DFT results

crystal & space group & case & theory & remark & result \\
\hline
polar orthorhombic (Pca21) Hf0.5Zr0.5O2 with Gd on 6.25% of the cation sites and compensating vacancies on 1.56% of the O sites & - & (111) film at 0% biaxial strain, one quasi-random Hf15Zr15Gd2O63 cell, uniform polarization reversal through the tetragonal structure & DFT (PBEsol) & not checked against measurements & polarization switching barrier 48.5 meV per formula unit; ΔE between final and initial polarization states, E$_{final}$ − E$_{initial}$, with dopants kept on their original sites 19.7 meV per formula unit; P$_{sp}$ (half the switching charge along c) 49.3 μC/cm2 \\
amorphous In-Ga-Zn oxide (In:Ga:Zn = 1:3:2) & - & O atom (bonded to 2 In and 1 Ga; 3.83 Å from the defect) at an O vacancy holding one H (charge +1; as H on metal; the missing O was bonded to 1 In, 1 Ga and 1 Zn; nearest metals Zn at 1.8 Å, In at 2.2 Å, Ga at 2.7 Å, Zn at 3.3 Å and Zn at 3.7 Å) & HSE06 on r2SCAN geometries & such values missed their lab check; a learned potential made the glass & nuclear quadrupole coupling constant C_Q of ¹⁷O 4.00 MHz \\
low-density amorphous SiO$_{2}$ network & - & one CO molecule, transition state with closest guest–host pair C···O at 2.85 Å, in one cell's bottleneck, bounded by a ring of 9 Si plus 9 O and centred 2.88 Å from the nearest atom of the glass without the guest & r2SCAN+rVV10 & the glass is a bond-switching model & sum of the net Bader charges of the molecule's atoms -0.01 e; molecular bond length 1.138 Å; max. glass-atom displacement 0.11 Å; strain energy of the glass network 0.02 eV \\
AlIr & Pm$\bar{3}$m & (1 1 1) surface, outer planes as cut: Ir/Al/Ir/Al at depths of 0.0/0.9/1.7/2.6 Å & r2SCAN+rVV10//rev-vdW-DF2 & not checked against measurements & work function 4.92 eV \\
YIrGe & Pnma & r2SCAN structure, axes b < a < c & DFT (PBEsol) & - & Fermi velocity averaged over the Fermi surface 4.12 ×10⁵ m/s \\
reaction Ni(tmeda)Cl2(g) + 6 SiH3Cl(g) → NiSi2(s) + tmeda(g) + 4 SiCl2(g) + 9 H2(g) & - & tmeda: tetramethylethylenediamine & ωB97M-V with measured sublimation enthalpies and rev-vdW-DF2's formation energy of the solid & this method missed its lab check & ΔH(298 K) of reaction 3.80 eV \\
gas-phase dissociative electron attachment e⁻ + Ta(NtBu)Br3 → TaBr3 + NtBu⁻ & - & - & ωB97M-V//ωB97X-D3(BJ) & not checked against measurements; a ground state's spin is unsure & minimum energy thermochemically required for the reaction at 0 K 5.98 eV \\
hydroxylated monoclinic ZrO2(-111), with 4.5 bridging OH per nm² & - & C atom (in C5H7O2; bonded to 3 H and C; one of 2 alike) of reacted acetylacetone (enol) (split into C5H7O2 (on Zr) and H (on O)), coverage 0.75 per nm² & HSE06 ΔSCF on r2SCAN+rVV10 geometries & its lab check passed, but had no case like this; other products may be lower & C 1s BE (vs. E$_{vac}$ of the adsorbate-free surface, one-point calibration to experiment) 289.91 eV \\
FeSi-type RuSi & P213 & Ge on Si's site & r2SCAN with HSE06 band edges & this method missed its lab check & only stable charge state 0.00 e \\
vacancy-compensated La-doped Pca2₁ Hf$_{0.5}$Zr$_{0.5}$O$_{2}$, La on 6.25% of cation sites and vacancies on 1.56% of O sites & - & (111)-oriented film at -2% biaxial strain, single Hf$_{15}$Zr$_{15}$La$_{2}$O$_{63}$ special quasirandom structure, lowest unconstrained polarization-switching path found for 32 formula units & DFT (PBEsol) & not checked against measurements & polarization switching barrier 43.6 meV per formula unit \\
B-tantalum pentoxide & - & Al atom occupying a Ta lattice site (AlTa) & hybrid DFT (HSE06) & a charge may not be stable & emission linewidth at room temperature for electron capture by the -1 charge state 0.84 eV \\
Ru(PF$_{3}$)$_{3}$⁺ + PF$_{3}$ dissociation channel of isolated Ru(PF$_{3}$)$_{4}$⁺ & - & - & ωB97M-V//ωB97X-D3(BJ) & not checked against measurements & ΔE$_{diss}$(0 K) 1.65 eV \\